## CsCl-type iron rhodium, (110) face, thickness t = 10.5 Å
PBEsol results
calculated band gap: 0.0 eV

## SiC (I-4m2), In substituting for Si, under -1.2% of biaxial strain in the (001) plane, 1 in 16
PBE results
substitution energy: 4.6 eV

## trigonal ordered SnSSe0.5Te0.5 (#156), with -0.75% equibiaxial strain parallel to (0001) in the ordered crystal's frame
PBE+D3(BJ) results
lattice constant a: 3.764 Å
lattice constant c: 12.25 Å

## tetragonal CuS (copper(II) sulphide) (#131)
r²SCAN+rVV10 results
density of states within about 0.4 eV of the Fermi level: 0.383 states/eV per atom

## hexagonal Li2AgP (#194), (0001) face, thickness t = 11.4 Å
PBEsol results
calculated band gap: 0.0 eV

## tetragonal ordered AlP0.5As0.5 (#115), neutral Al_P, supercell size: 32 atoms, reference: pure elements
PBE results
formation energy: 4.0 eV

## trigonal ordered In0.75Al0.25P (#156), (11-20) face, thickness t = 8.1 Å
RPBE results
ionization energy: 5.3 eV

## cubic Ti3Co (#221)
PBE results
remark: doubtful: the cell and its end members may not have kept one structure
energy of mixing from Ti and Co in the Fm-3m structure: -46.99 meV/atom

## trigonal Mg3Se2Te (#164)
HSE06@PBE results
calculated widest gap near the Fermi level: 1.169 eV
calculated gap between filled and empty levels: 1.169 eV

## MnS (manganous sulfide), (001) surface slab, thickness ≈ 12 Å
RPBE results
remark: not the ground state
calculated band gap: 0.0 eV

## Heusler FeCo2Ge (Fm-3m), (110) surface, 4.0 Å film
PBEsol results
spin polarisation near the Fermi level: -43.45 %
largest spin moment on one atom: 2.811 μB

## 1T'-tantalum(IV) telluride (#12), (010) face, thickness t = 7.2 Å
PBE results
work function: 4.8 eV

## monoclinic AlTaO4 (aluminum orthotantalate) (#12), (100) face, thickness t = 11.6 Å
PBEsol results
calculated smallest direct gap: 3.930 eV

## Cu3PSe4 (Pmn21), neutral Se vacancy (site 3 of 3), 32-atom cell, from the pure elements
PET-OMAD-S+D3(BJ) (machine-learned potential) results
formation energy: 2.0 eV

## B11 TiAg, (100) face, thickness t = 5.7 Å
PBEsol results
surface energy: 1.8 J/m2

## rhombohedral ordered MoSe1.75S0.25 (#160)
PBE+D3(BJ) results
calculated band gap: 0.7 eV